Simulation summary

Q: What does WC give for the Pd2AsTe (11-20) surface (P-6m2) (6.0 Å thick film) (remark: doubtful: it includes the strain energy of another functional's geometry)?
A: The surface energy is 0.8 J/m2.